Computed values

GGA-PBEsol run on K2Li2HfSe4 (space group C2/m, #12) finished: lowest zone-center optical phonon frequency (negative if imaginary) = 55.09 cm^-1
DFT-LDA run on SnWS2Se2 (space group P-6m2, #187) finished: volume per atom = 20.4 Å3/atom